DFT results

Sc3As2S in Immm by r2SCAN -> high-frequency edge of the phonon DOS 282 cm-1, phonon band center 199 cm-1, Debye temperature from the first moment of the phonon density of states 381 K, largest gap in the phonon spectrum 0 cm-1, zero-point energy (ZPE) 36.9 meV/atom, gravimetric heat capacity at constant volume (298 K) 0.436 kJ/(kg K)
Hf2ZrNiPd3As4 in Pm by r²SCAN + spin-orbit coupling (remark: The undoped crystal's own electrons and holes change the coefficient by 10 μV/K or more up to 10²⁰ per cm³ at 300 K, up to 10²¹ at 600 K and up to 10²¹ at 900 K, and the second set's often at heavier doping and lower temperature too. Those values, of which some even have their sign reversed, hang on the overlap, and on giving electrons and holes the same relaxation time. r2SCAN can close a real gap. HSE06 gives these bands no gap) -> electrical conductivity per relaxation time σ/τ of the undoped material at room temperature 16 ×10¹⁸ per Ω m s, electrical conductivity per relaxation time σ/τ of the undoped material at 600 K 19 ×10¹⁸ per Ω m s, electrical conductivity per relaxation time σ/τ of the undoped material at 900 K 22 ×10¹⁸ per Ω m s